Computed values

We ran PBEsol+SOC on Co6CuRuAl4 (I4mm, #107) (remark: doubtful: the cell and its end members may not have kept one structure) and found that its ΔE_mix vs. P4mm Co3CuAl2 and P4mm Co3RuAl2 is 16.79 meV per atom.